Simulation summary

Q: What does PET-OMAD-S (machine-learned potential) give for Ti2WNbO8 (P2/m) (biaxially strained by -2% in the (010) plane)?
A: The E<sub>strain</sub> is 10.47 meV/atom and the mean biaxial stress (tension positive) is -7.907 GPa.

Task: estimate the PET-MAD-S 1.6 (machine-learned potential) result for AuIn<sub>3</sub> (C2/m, #12) ((001) plane strained biaxially by -2.25%) (remark: doubtful: it relaxed to a cell whose proportions differ from the given one's by over 8%).
Answer: E<sub>strain</sub> 2.066 meV/atom and mean biaxial stress (tension positive) -0.626 GPa

Task: estimate the MACE-MPA-0 (machine-learned potential) result for Ni<sub>2</sub>MnGa (I4/mmm, #139) (under uniaxial strain of -3% in the [100] direction).
Answer: E<sub>strain</sub> 3.399 meV/atom and σ (uniaxial, tension positive) -3.003 GPa

Task: estimate the PET-OMAD-S+D3(BJ) (machine-learned potential) result for InGa<sub>2</sub>N<sub>3</sub> (Cm, #8) ((100)-plane biaxial strain: +2%, cell clamped out of plane).
Answer: E<sub>strain</sub> 12.28 meV/atom and mean biaxial stress (tension positive) 7.500 GPa